Simulation summary

DFT-PBEsol predicts that Sc2GaAlO6 [R3] has a lattice constant a of 5.103 Å and a lattice constant c of 13.74 Å.

DFT-r2SCAN predicts that Ga substituting for Al in Nb2CAl [R-3m] (25% Ga) has a lattice constant a of 3.122 Å, a lattice constant c of 20.96 Å, a mean distance from the doped site to its 12 nearest neighbours of 3.012 Å and a change in volume per atom of -0.336 %.